DFT results

bare Co(0001) slab, surface Co atom (bonded to 9 Co, and to Cl of the adsorbate; 0.1 Å above the adsorbate-free surface's top heavy atom; one of 3 alike) beside the adsorbed product of the step MoO2Cl2 → MoO2Cl* + Cl*, adsorbed at a surface density of 1.19 × 10¹⁴ per cm²; r²SCAN ΔSCF on r²SCAN+rVV10 geometries (remark: its lab check passed, but had no case like this; its calibration, in a metal, may not carry over; the product may have lower forms; about the mean of a spin-split line); core-level Co 2p3/2 binding energy (from the Fermi level, calibrated to one measured line) 778.26 eV